Computed values

Crystal  Symmetry  System  Theory  Remark  Net spin on all the Hf atoms [electrons]  Net spin on all the In atoms [electrons]  Net spin on all the O atoms [electrons]  Net spin on all the Si atoms [electrons]
monoclinic HfO2  P21/c  In on Hf's site next to Si on Hf's site, charge 0, spin 1/2, about C1 symmetry  DD-PBE0 on HSE06 geometries  a lower, rearranged state exists  -0.02  0.00  1.02  0.00